Within PET-OMat-S+D3(BJ) (machine-learned potential), a freestanding sheet of Bi<sub>2</sub>Te<sub>3</sub> (bismuth(III) telluride) (biaxial in-plane strain ε = -1%) is found to have a frequency of the lowest Γ-point optical mode (negative values denote imaginary frequencies) of 34.88 cm^-1.